Calculated properties

When a substitutional Ca impurity at the C site (Ca_C) in CN4Si2 (Aea2) is calculated with HSE06 (remark: this charge state isn't settled), the nearest-neighbour Ca–N distance, charge state -1 is 2.22 Å, the displacement of Ca from the lattice site in charge state -1 is 1.89 Å, the nearest-neighbour Ca–N distance, charge state -2 is 2.06 Å and the displacement of Ca from the lattice site in charge state -2 is 1.76 Å.